Simulation summary

ZrHfO4 [P21/c], -1.5% uniaxial strain along [001] by MACE-MPA-0+D3(BJ) (machine-learned potential) → wavenumber of the lowest-lying optical phonon at the Brillouin zone centre (negative if imaginary) 84.13 cm⁻¹
rhombohedral F6 W1 Zn1 [R-3] by PBE → density ρ 5.273 g/cm3, average nearest-neighbor distance ⟨d_NN⟩ 1.995 Å, cell parameter a 5.280 Å, c lattice constant 14.21 Å, average distance from the Zn site to its 6 nearest neighbors 2.068 Å
orthorhombic Ge3 Si5 [Amm2] by MACE-MPA-0 (machine-learned potential) → V/N 21.4 Å³/atom
orthorhombic C1 Ge3 Si4 [Amm2], +1.5% uniaxial strain along [100] by vdW-DF-cx → near-Fermi-level density of states (DOS, window half-width ≈ 0.2 eV) 0.132 states/eV per atom
orthorhombic barium lead oxide [Imma] by r²SCAN+D3(BJ) (remark: doubtful: it includes the strain energy of another functional's geometry) → heat of formation -1.95 eV atom⁻¹
Ca2AlTaO6 [P4/mmm] by PBE → V/N 11.8 Å³/atom
tetragonal In2 N5 Sc3 [I4/mmm], +2% biaxial strain in the (001) plane by PBEsol → E_strain 9.851 meV atom⁻¹, direction-averaged in-plane stress σ_ip (positive for tension) 6.556 GPa
trigonal Cu2 F1 I1 [P3m1] by SevenNet-0 (machine-learned potential) (remark: doubtful: it relaxed to a cell whose proportions differ from the given one's by over 8%) → V/N 18.5 Å³/atom
Be12V [I4/mmm] by PBE → near-Fermi-level density of states (DOS, window half-width ≈ 0.4 eV) 0.226 states/eV per atom, spin polarization P close to the Fermi level 0.19 %, maximum local spin moment 0.408 μ_B
SnSiO4 [C2221] by PBE → cell parameter a 7.432 Å, b-axis lattice constant 7.442 Å, c lattice constant 7.571 Å, density ρ 3.344 g/cm3, average nearest-neighbor distance ⟨d_NN⟩ 1.693 Å
rhombohedral C1 Mo1 Si1 Ti1 [R3m] by r2SCAN → near-Fermi-level density of states (DOS, window half-width ≈ 0.2 eV) 0.734 states/eV per atom, mean Fermi velocity ⟨v_F⟩ 3.555 10⁵ m/s
Li5HfP3 [C2/c] by PBE → computed direct band gap 1.116 eV
trigonal Mo1 Se3 Te1 W1 [P3m1], -1.5% uniaxial strain along [11-20] by PBE0 → computed energy gap 1.87 eV
rhombohedral H2 Nb1 O6 Sb1 [R-3] by SevenNet-0 (machine-learned potential) (remark: without LO-TO splitting) → top zone-centre optical mode 1474 cm⁻¹
Ba2SrRu3O9 [P4/mmm] by PBEsol → magnetization M 0.27 Bohr magnetons per atom
tetragonal O2 Sn1 Zn1 [P4mm], at 2 GPa by LDA → computed direct band gap 1.134 eV